First-principles data

Compound, Space group, Theory, Computed bandgap [eV]
CuHg2AlTeS3, P1, HISS+SOC, 1.65